Calculated properties

| Compound | Symmetry | Case | Theory | Remark | Result |
|---|---|---|---|---|---|
| (100) ordered AlAs$_{0.2}$Sb$_{0.8}$ surface | Imm2 | 8.6 Å film | MS-PBEl | doubtful: it includes the strain energy of another functional's geometry | surface energy 0.60 J/m2 |
| (100) TiTaCu surface | P4/nmm | 6.4 Å film | r2SCAN | - | surface energy 2.40 J/m2 |
| ordered Bi$_2$S$_{0.5}$Se$_{2.5}$ | Cm | - | PET-MAD-S 1.6+D3(BJ) (machine-learned potential) | - | atomic volume 28.4 Å³ per atom |
| Ba$_2$LaTaO$_6$ | R$\bar{3}$ | Sc on the Ba site (Sc$_{\mathrm{Ba}}$), 1 in 8 | rev-vdW-DF2 | - | theoretical largest gap near E$_F$ 3.144 eV; theoretical energy separation between the highest filled and lowest empty states 0.269 eV |
| Sc5SbSe5 | C2/m | - | HSE06 | doubtful: it includes the strain energy of another functional's geometry | E$_f$ -1.74 eV atom⁻¹ |
| Co2Ni | I41/amd | (001) surface, 10.3 Å film | r2SCAN | - | vacuum work function 4.53 eV |
| MgCd4S2Te3 | R3m | (11-20) surface, 4.4 Å film | BEEF-vdW | - | electron affinity 3.77 eV |
| Ca2MgRh3 | P63/mmc | (10-10) surface, 4.7 Å film | r²SCAN+rVV10 | - | surface energy 1.39 J/m2 |
| (110) SrScCuTe$_3$ surface | Cmcm | 8.0 Å film | HSE06 | - | surface energy 0.47 J/m2 |
| (100) ScTiN surface | Pnma | 10.6 Å film | HSE03 | doubtful: the cells may differ in a second way, such as a distortion that only some of them made, so their differences needn't come from the stated change | near-Fermi-level density of states (DOS, window half-width ≈ 0.2 eV) 0.497 states/eV per atom |
| SrAl$_2$Te$_4$ | Cccm | Sn on the Al site (Sn$_{\mathrm{Al}}$), 1 in 8 | PBEsol | - | theoretical largest gap near E$_F$ 0.407 eV; theoretical energy separation between the highest filled and lowest empty states 0.000 eV |
| (11$\bar{2}$0) ilmenite-type zinc metastannate surface | - | 5.3 Å film | HSE06 | - | surface energy 1.15 J/m2 |